According to r2SCAN with HSE06 band edges, Mg vacancy in Mg2(BO3)F [Pnma] (site 4c at 0.13 0.25 0.57) (remark: further charges may be stable) has a ZPL energy for electron capture by the -1 charge state of 3.72 eV, a structural relaxation energy after a defect of charge -1 captures an electron of 1.34 eV, an avg. phonon energy (e⁻ capture at q = -1) of 94 meV, a lower-bound Huang-Rhys factor for capture of an electron by the defect with charge -1 of 14.3, a classical nonradiative multiphonon (NMP) barrier for electron capture in charge state -1 of 1.06 eV and a PL peak position for radiative electron capture by the -1 charge state of 2.38 eV.
At the r2SCAN+rVV10 level, a self-trapped hole (STH) in hexagonal CsCdBr₃ shows a polaron stabilization energy of 0.40 eV, a trap level above the valence band edge of 1.66 eV and a distortion energy E_dist of 1.26 eV.
According to DFT (r2SCAN), EuIrAl₄Si₂ (102) [P4/mmm] (Al-terminated, with Si beneath) has a surface energy γ of 1.09 J m-2.
According to r2SCAN+rVV10, SrCd₂As₂ (0001) [P3̄m1] (Cd-terminated, with As beneath) has a surface energy γ of 0.66 J m-2.